Relaxed structures from a DFT study of an ordered alloy with Sb on 1 of 16 W sites in W (Im-3m); neutral W15Sb cell of symmetry Pm-3m, in tension along [100]

They can include metastable forms, forms that only their symmetry keeps from distorting, and reference structures, such as a clean host or a free molecule. Many lattices were held, and may come from another functional.

The crystal with its guest (W15Sb), relaxed in r2SCAN with the lattice free:
{"group": "Pm-3m", "cell": {"a": 6.359}, "sites": [["Sb", "1a", 0, 0, 0], ["W", "1b", 0.5, 0.5, 0.5], ["W", "3c", 0, 0.5, 0.5], ["W", "3d", 0, 0, 0.5], ["W", "8g", 0.2539, 0.2539, 0.2539]]}

The crystal with its guest (W15Sb), relaxed in r2SCAN with its tensile strain held at 1% and its other strains free:
{"group": "P4/mmm", "cell": {"a": 6.339, "c": 6.423}, "sites": [["Sb", "1a", 0, 0, 0], ["W", "1b", 0, 0, 0.5], ["W", "1c", 0.5, 0.5, 0], ["W", "1d", 0.5, 0.5, 0.5], ["W", "2e", 0, 0.5, 0.5], ["W", "2f", 0, 0.5, 0], ["W", "8r", 0.2538, 0.2538, 0.2542]]}

The crystal with its guest (W15Sb), relaxed in r2SCAN with its tensile strain held at 2.5% and its other strains free:
{"group": "P4/mmm", "cell": {"a": 6.31, "c": 6.518}, "sites": [["Sb", "1a", 0, 0, 0], ["W", "1b", 0, 0, 0.5], ["W", "1c", 0.5, 0.5, 0], ["W", "1d", 0.5, 0.5, 0.5], ["W", "2e", 0, 0.5, 0.5], ["W", "2f", 0, 0.5, 0], ["W", "8r", 0.2537, 0.2537, 0.2545]]}

The crystal with its guest (W15Sb), relaxed in r2SCAN with its tensile strain held at 5% and its other strains free:
{"group": "P4/mmm", "cell": {"a": 6.262, "c": 6.677}, "sites": [["Sb", "1a", 0, 0, 0], ["W", "1b", 0, 0, 0.5], ["W", "1c", 0.5, 0.5, 0], ["W", "1d", 0.5, 0.5, 0.5], ["W", "2e", 0, 0.5, 0.5], ["W", "2f", 0, 0.5, 0], ["W", "8r", 0.2535, 0.2535, 0.2552]]}

The crystal with its guest (W15Sb), relaxed in r2SCAN with its tensile strain held at 7.5% and its other strains free:
{"group": "P4/mmm", "cell": {"a": 6.214, "c": 6.836}, "sites": [["Sb", "1a", 0, 0, 0], ["W", "1b", 0, 0, 0.5], ["W", "1c", 0.5, 0.5, 0], ["W", "1d", 0.5, 0.5, 0.5], ["W", "2e", 0, 0.5, 0.5], ["W", "2f", 0, 0.5, 0], ["W", "8r", 0.2531, 0.2531, 0.256]]}

The crystal with its guest (W15Sb), relaxed in r2SCAN with its tensile strain held at 10% and its other strains free:
{"group": "P4/mmm", "cell": {"a": 6.164, "c": 6.995}, "sites": [["Sb", "1a", 0, 0, 0], ["W", "1b", 0, 0, 0.5], ["W", "1c", 0.5, 0.5, 0], ["W", "1d", 0.5, 0.5, 0.5], ["W", "2e", 0, 0.5, 0.5], ["W", "2f", 0, 0.5, 0], ["W", "8r", 0.2528, 0.2528, 0.2569]]}

The crystal with its guest (W15Sb), relaxed in r2SCAN with its tensile strain held at 12.5% and its other strains free:
{"group": "P4/mmm", "cell": {"a": 6.112, "c": 7.154}, "sites": [["Sb", "1a", 0, 0, 0], ["W", "1b", 0, 0, 0.5], ["W", "1c", 0.5, 0.5, 0], ["W", "1d", 0.5, 0.5, 0.5], ["W", "2e", 0, 0.5, 0.5], ["W", "2f", 0, 0.5, 0], ["W", "8r", 0.2526, 0.2526, 0.2579]]}

The crystal with its guest (W15Sb), relaxed in r2SCAN with its tensile strain held at 17.5% and its other strains free:
{"group": "P4/mmm", "cell": {"a": 5.995, "c": 7.472}, "sites": [["Sb", "1a", 0, 0, 0], ["W", "1b", 0, 0, 0.5], ["W", "1c", 0.5, 0.5, 0], ["W", "1d", 0.5, 0.5, 0.5], ["W", "2e", 0, 0.5, 0.5], ["W", "2f", 0, 0.5, 0], ["W", "8r", 0.2525, 0.2525, 0.2586]]}

The crystal with its guest (W15Sb), relaxed in r2SCAN with its tensile strain held at 15% and its other strains free:
{"group": "P4/mmm", "cell": {"a": 6.056, "c": 7.313}, "sites": [["Sb", "1a", 0, 0, 0], ["W", "1b", 0, 0, 0.5], ["W", "1c", 0.5, 0.5, 0], ["W", "1d", 0.5, 0.5, 0.5], ["W", "2e", 0, 0.5, 0.5], ["W", "2f", 0, 0.5, 0], ["W", "8r", 0.2524, 0.2524, 0.2587]]}

The crystal with its guest (W15Sb), relaxed in PBEsol with the lattice free:
{"group": "Pm-3m", "cell": {"a": 6.334}, "sites": [["Sb", "1a", 0, 0, 0], ["W", "1b", 0.5, 0.5, 0.5], ["W", "3c", 0, 0.5, 0.5], ["W", "3d", 0, 0, 0.5], ["W", "8g", 0.2539, 0.2539, 0.2539]]}

The crystal with its guest (W15Sb), relaxed in PBEsol with its tensile strain held at 1% and its other strains free:
{"group": "P4/mmm", "cell": {"a": 6.313, "c": 6.397}, "sites": [["Sb", "1a", 0, 0, 0], ["W", "1b", 0, 0, 0.5], ["W", "1c", 0.5, 0.5, 0], ["W", "1d", 0.5, 0.5, 0.5], ["W", "2e", 0, 0.5, 0.5], ["W", "2f", 0, 0.5, 0], ["W", "8r", 0.2538, 0.2538, 0.2541]]}

The crystal with its guest (W15Sb), relaxed in PBEsol with its tensile strain held at 2.5% and its other strains free:
{"group": "P4/mmm", "cell": {"a": 6.283, "c": 6.492}, "sites": [["Sb", "1a", 0, 0, 0], ["W", "1b", 0, 0, 0.5], ["W", "1c", 0.5, 0.5, 0], ["W", "1d", 0.5, 0.5, 0.5], ["W", "2e", 0, 0.5, 0.5], ["W", "2f", 0, 0.5, 0], ["W", "8r", 0.2537, 0.2537, 0.2545]]}

The crystal with its guest (W15Sb), relaxed in PBEsol with its tensile strain held at 5% and its other strains free:
{"group": "P4/mmm", "cell": {"a": 6.234, "c": 6.651}, "sites": [["Sb", "1a", 0, 0, 0], ["W", "1b", 0, 0, 0.5], ["W", "1c", 0.5, 0.5, 0], ["W", "1d", 0.5, 0.5, 0.5], ["W", "2e", 0, 0.5, 0.5], ["W", "2f", 0, 0.5, 0], ["W", "8r", 0.2534, 0.2534, 0.2552]]}

The crystal with its guest (W15Sb), relaxed in PBEsol with its tensile strain held at 7.5% and its other strains free:
{"group": "P4/mmm", "cell": {"a": 6.184, "c": 6.809}, "sites": [["Sb", "1a", 0, 0, 0], ["W", "1b", 0, 0, 0.5], ["W", "1c", 0.5, 0.5, 0], ["W", "1d", 0.5, 0.5, 0.5], ["W", "2e", 0, 0.5, 0.5], ["W", "2f", 0, 0.5, 0], ["W", "8r", 0.253, 0.253, 0.2559]]}

The crystal with its guest (W15Sb), relaxed in PBEsol with its tensile strain held at 10% and its other strains free:
{"group": "P4/mmm", "cell": {"a": 6.133, "c": 6.967}, "sites": [["Sb", "1a", 0, 0, 0], ["W", "1b", 0, 0, 0.5], ["W", "1c", 0.5, 0.5, 0], ["W", "1d", 0.5, 0.5, 0.5], ["W", "2e", 0, 0.5, 0.5], ["W", "2f", 0, 0.5, 0], ["W", "8r", 0.2526, 0.2526, 0.2568]]}

The crystal with its guest (W15Sb), relaxed in PBEsol with its tensile strain held at 12.5% and its other strains free:
{"group": "P4/mmm", "cell": {"a": 6.078, "c": 7.126}, "sites": [["Sb", "1a", 0, 0, 0], ["W", "1b", 0, 0, 0.5], ["W", "1c", 0.5, 0.5, 0], ["W", "1d", 0.5, 0.5, 0.5], ["W", "2e", 0, 0.5, 0.5], ["W", "2f", 0, 0.5, 0], ["W", "8r", 0.2525, 0.2525, 0.2578]]}

The crystal with its guest (W15Sb), relaxed in PBEsol with its tensile strain held at 15% and its other strains free:
{"group": "P4/mmm", "cell": {"a": 6.021, "c": 7.284}, "sites": [["Sb", "1a", 0, 0, 0], ["W", "1b", 0, 0, 0.5], ["W", "1c", 0.5, 0.5, 0], ["W", "1d", 0.5, 0.5, 0.5], ["W", "2e", 0, 0.5, 0.5], ["W", "2f", 0, 0.5, 0], ["W", "8r", 0.2524, 0.2524, 0.2587]]}

The crystal with its guest (W15Sb), relaxed in PBEsol with its tensile strain held at 17.5% and its other strains free:
{"group": "P4/mmm", "cell": {"a": 5.955, "c": 7.442}, "sites": [["Sb", "1a", 0, 0, 0], ["W", "1b", 0, 0, 0.5], ["W", "1c", 0.5, 0.5, 0], ["W", "1d", 0.5, 0.5, 0.5], ["W", "2e", 0, 0.5, 0.5], ["W", "2f", 0, 0.5, 0], ["W", "8r", 0.2527, 0.2527, 0.2575]]}

The crystal with its guest (W15Sb), relaxed in PBEsol with its tensile strain held at 16.25% and its other strains free:
{"group": "P4/mmm", "cell": {"a": 5.991, "c": 7.363}, "sites": [["Sb", "1a", 0, 0, 0], ["W", "1b", 0, 0, 0.5], ["W", "1c", 0.5, 0.5, 0], ["W", "1d", 0.5, 0.5, 0.5], ["W", "2e", 0, 0.5, 0.5], ["W", "2f", 0, 0.5, 0], ["W", "8r", 0.2525, 0.2525, 0.2584]]}

The crystal with its guest (W15Sb), relaxed in PBEsol with its tensile strain held at 13.93% and its other strains free:
{"group": "P4/mmm", "cell": {"a": 6.046, "c": 7.216}, "sites": [["Sb", "1a", 0, 0, 0], ["W", "1b", 0, 0, 0.5], ["W", "1c", 0.5, 0.5, 0], ["W", "1d", 0.5, 0.5, 0.5], ["W", "2e", 0, 0.5, 0.5], ["W", "2f", 0, 0.5, 0], ["W", "8r", 0.2525, 0.2525, 0.2583]]}

The crystal with its guest (W15Sb), relaxed in RPBE with the lattice free:
{"group": "Pm-3m", "cell": {"a": 6.419}, "sites": [["Sb", "1a", 0, 0, 0], ["W", "1b", 0.5, 0.5, 0.5], ["W", "3c", 0, 0.5, 0.5], ["W", "3d", 0, 0, 0.5], ["W", "8g", 0.254, 0.254, 0.254]]}

The crystal with its guest (W15Sb), relaxed in RPBE with its tensile strain held at 1% and its other strains free:
{"group": "P4/mmm", "cell": {"a": 6.399, "c": 6.484}, "sites": [["Sb", "1a", 0, 0, 0], ["W", "1b", 0, 0, 0.5], ["W", "1c", 0.5, 0.5, 0], ["W", "1d", 0.5, 0.5, 0.5], ["W", "2e", 0, 0.5, 0.5], ["W", "2f", 0, 0.5, 0], ["W", "8r", 0.2539, 0.2539, 0.2543]]}

The crystal with its guest (W15Sb), relaxed in RPBE with its tensile strain held at 2.5% and its other strains free:
{"group": "P4/mmm", "cell": {"a": 6.369, "c": 6.58}, "sites": [["Sb", "1a", 0, 0, 0], ["W", "1b", 0, 0, 0.5], ["W", "1c", 0.5, 0.5, 0], ["W", "1d", 0.5, 0.5, 0.5], ["W", "2e", 0, 0.5, 0.5], ["W", "2f", 0, 0.5, 0], ["W", "8r", 0.2538, 0.2538, 0.2546]]}

The crystal with its guest (W15Sb), relaxed in RPBE with its tensile strain held at 5% and its other strains free:
{"group": "P4/mmm", "cell": {"a": 6.32, "c": 6.74}, "sites": [["Sb", "1a", 0, 0, 0], ["W", "1b", 0, 0, 0.5], ["W", "1c", 0.5, 0.5, 0], ["W", "1d", 0.5, 0.5, 0.5], ["W", "2e", 0, 0.5, 0.5], ["W", "2f", 0, 0.5, 0], ["W", "8r", 0.2536, 0.2536, 0.2553]]}

The crystal with its guest (W15Sb), relaxed in RPBE with its tensile strain held at 7.5% and its other strains free:
{"group": "P4/mmm", "cell": {"a": 6.269, "c": 6.901}, "sites": [["Sb", "1a", 0, 0, 0], ["W", "1b", 0, 0, 0.5], ["W", "1c", 0.5, 0.5, 0], ["W", "1d", 0.5, 0.5, 0.5], ["W", "2e", 0, 0.5, 0.5], ["W", "2f", 0, 0.5, 0], ["W", "8r", 0.2532, 0.2532, 0.2561]]}

The crystal with its guest (W15Sb), relaxed in RPBE with its tensile strain held at 10% and its other strains free:
{"group": "P4/mmm", "cell": {"a": 6.217, "c": 7.061}, "sites": [["Sb", "1a", 0, 0, 0], ["W", "1b", 0, 0, 0.5], ["W", "1c", 0.5, 0.5, 0], ["W", "1d", 0.5, 0.5, 0.5], ["W", "2e", 0, 0.5, 0.5], ["W", "2f", 0, 0.5, 0], ["W", "8r", 0.2527, 0.2527, 0.2571]]}

The crystal with its guest (W15Sb), relaxed in RPBE with its tensile strain held at 12.5% and its other strains free:
{"group": "P4/mmm", "cell": {"a": 6.164, "c": 7.222}, "sites": [["Sb", "1a", 0, 0, 0], ["W", "1b", 0, 0, 0.5], ["W", "1c", 0.5, 0.5, 0], ["W", "1d", 0.5, 0.5, 0.5], ["W", "2e", 0, 0.5, 0.5], ["W", "2f", 0, 0.5, 0], ["W", "8r", 0.2526, 0.2526, 0.2583]]}

The crystal with its guest (W15Sb), relaxed in RPBE with its tensile strain held at 17.5% and its other strains free:
{"group": "P4/mmm", "cell": {"a": 6.043, "c": 7.543}, "sites": [["Sb", "1a", 0, 0, 0], ["W", "1b", 0, 0, 0.5], ["W", "1c", 0.5, 0.5, 0], ["W", "1d", 0.5, 0.5, 0.5], ["W", "2e", 0, 0.5, 0.5], ["W", "2f", 0, 0.5, 0], ["W", "8r", 0.2527, 0.2527, 0.2587]]}

The crystal with its guest (W15Sb), relaxed in RPBE with its tensile strain held at 16.25% and its other strains free:
{"group": "P4/mmm", "cell": {"a": 6.077, "c": 7.463}, "sites": [["Sb", "1a", 0, 0, 0], ["W", "1b", 0, 0, 0.5], ["W", "1c", 0.5, 0.5, 0], ["W", "1d", 0.5, 0.5, 0.5], ["W", "2e", 0, 0.5, 0.5], ["W", "2f", 0, 0.5, 0], ["W", "8r", 0.2526, 0.2526, 0.2592]]}

The crystal with its guest (W15Sb), relaxed in RPBE with its tensile strain held at 15% and its other strains free:
{"group": "P4/mmm", "cell": {"a": 6.106, "c": 7.382}, "sites": [["Sb", "1a", 0, 0, 0], ["W", "1b", 0, 0, 0.5], ["W", "1c", 0.5, 0.5, 0], ["W", "1d", 0.5, 0.5, 0.5], ["W", "2e", 0, 0.5, 0.5], ["W", "2f", 0, 0.5, 0], ["W", "8r", 0.2526, 0.2526, 0.259]]}
